r2SCAN+rVV10+SOC run on Si-III, Ru_{Si}, substituted fraction x = 1/64 (remark: doubtful: it includes the strain energy of another functional's geometry) finished: energy of substitution = 0.3 eV
hybrid DFT (HSE06) run on Sn2Sb2Te5 in P-3m1, #164, Ge_{Sb}, substituted fraction x = 1/8 (remark: doubtful: it includes the strain energy of another functional's geometry) finished: energy of substitution = 0.3 eV
DFT-LDA run on Pb7STe6 in C2/m, Sn substituting for Pb (site 4 of 4), 1 in 21 (remark: doubtful: it includes the strain energy of another functional's geometry) finished: energy of substitution = 0.2 eV
r2SCAN+D3(BJ) run on NaBiF6 in R-3, #148, Li_{Na}, substituted fraction x = 1/4 finished: energy of substitution = 0.0 eV
DFT (PBEsol) run on MoSi2-type Ti2Pd, Mo_{Pd}, substituted fraction x = 1/9 (remark: doubtful) finished: energy of substitution = 1.0 eV
DFT (PBEsol) run on Hf3Rh2CuGaAl2 in Cm, #8, Sn_{Al}, substituted fraction x = 1/6 finished: energy of substitution = 0.4 eV
hybrid DFT (HSE06) run on Si2C in I-4m2, #119, As_{Si} (next to 4 C), substituted fraction x = 1/20 finished: energy of substitution = 3.0 eV
DFT (r2SCAN) run on V4SnC2Se in P-6m2, #187, P_{C}, substituted fraction x = 1/8 finished: energy of substitution = 0.4 eV
PET-MAD-S 1.6 (machine-learned potential) run on Ga7P4As3 in Cm, #8, Hg_{Ga} (site 7 of 7), substituted fraction x = 1/14 finished: energy of substitution = 1.5 eV
r2SCAN+rVV10 run on Na2MoO4 in Fddd, #70, Nb_{Mo}, substituted fraction x = 1/4 finished: energy of substitution = 1.1 eV
DFT (PBEsol) run on HfZr5In6 in Immm, #71, Nb_{Zr} (site 3 of 3), substituted fraction x = 1/15 finished: energy of substitution = 0.8 eV
PET-OMAD-S (machine-learned potential) run on La2PdAgSb4 in P-4m2, Cd substituting for Pd, 1 in 4 finished: energy of substitution = 0.7 eV
hybrid DFT (HSE06) run on ZrCuGe2 in P4/nmm, #129, Ni_{Cu}, substituted fraction x = 1/8 finished: energy of substitution = -0.1 eV
hybrid DFT (HSE06) run on IrSn in P-3m1, Mg substituting for Sn, 1 in 18 (remark: doubtful: it includes the strain energy of another functional's geometry) finished: energy of substitution = 0.9 eV
rev-vdW-DF2 run on Pb2Sn4S3Se3 in P2/m, #10, Sb_{Sn} (site 1 of 2), substituted fraction x = 1/8 (remark: doubtful: it includes the strain energy of another functional's geometry) finished: energy of substitution = 1.1 eV
MACE-MPA-0 (machine-learned potential) run on TiMo2AlC2 in P6_3/mmc, #194, Re_{Mo}, substituted fraction x = 1/16 finished: energy of substitution = 0.1 eV
TM run on CaCu2O3 in Pmmn, #59, La_{Ca}, substituted fraction x = 1/8 (remark: doubtful: it includes the strain energy of another functional's geometry) finished: energy of substitution = -1.5 eV
PET-MAD-S 1.6 (machine-learned potential) run on Sc3In3AlN7 in R3m, Y substituting for Sc (site 1 of 3), 1 in 9 finished: energy of substitution = 0.8 eV
MACE-MPA-0 (machine-learned potential) run on TiV8Mo3 in P3m1, #156, Nb_{V} (site 1 of 4), substituted fraction x = 1/24 finished: energy of substitution = 0.7 eV
DFT (r2SCAN) run on PdBi2MnO6 in R3, #146, Fe_{Mn}, substituted fraction x = 1/4 (remark: not the ground state; doubtful: the cells may be in different spin or electronic states, so their differences needn't come from the stated change) finished: energy of substitution = 1.8 eV
vdW-DF2 run on In2GaPAs2 in Pm, S substituting for As (site 4 of 4), 1 in 8 (remark: doubtful: it includes the strain energy of another functional's geometry) finished: energy of substitution = -0.8 eV
DFT (r2SCAN) run on L12 Fe3Pt in Pm-3m, #221, Ti_{Fe}, substituted fraction x = 1/24 (remark: doubtful: it includes the strain energy of another functional's geometry) finished: energy of substitution = -0.9 eV
DFT (r2SCAN) run on BN in F-43m, #216, Fe_{B}, substituted fraction x = 1/27 finished: energy of substitution = 7.1 eV
optB88-vdW run on Mg2RhGa in P63/mmc, Pb substituting for Ga, 1 in 8 (remark: doubtful: it includes the strain energy of another functional's geometry) finished: energy of substitution = 1.2 eV